the surface reaction CH3C(C)CHC(C)CH3_ads → CH3C(C)CH_ads + CH3CC_ads on Ru(0001) with an O precoverage of 9.8 × 10¹⁴ atoms/cm² (A = 1.02 nm²) was studied in harmonic transition-state theory on optB88-vdW//rev-vdW-DF2 (remark: the same calculation in rev-vdW-DF2 missed its lab check on clean surfaces' barriers; the barrier may be too high, as the path starts above the reactants' lowest state), where its log10 of the forward rate constant in s⁻¹ (200 °C) equals -16.2, its log10 of the forward rate constant in s⁻¹ (300 °C) equals -11.2, its log10 of the forward rate constant in s⁻¹ (400 °C) equals -7.6 and its log10 of the backward rate constant in s⁻¹ (300 °C, per site at unit coverages) equals 0.3.
Within harmonic transition-state theory on RPBE//rev-vdW-DF2, the surface reaction cyclo[CH2CH2CH2CHCH](ads) → cyclo[CH2CH2CHCHCH](ads) + H(ads) on Mo(111) is found to have a log10 of the forward rate constant in s⁻¹ (200 °C) of 10.0, a log10 of the forward rate constant in s⁻¹ (300 °C) of 10.5, a log10 of the forward rate constant in s⁻¹ (400 °C) of 10.9, a log10 of the backward rate constant in s⁻¹ (300 °C, per site at unit coverages) of 8.5 and a log10 of the reaction probability per collision from the gas (300 °C) of -3.3.